Simulation summary

| Compound | Space group | Functional | Calculated Eg [eV] |
|---|---|---|---|
| SrGa2Br6 | Pnma | DD-r2SCANH with spin-orbit coupling | 5.6 |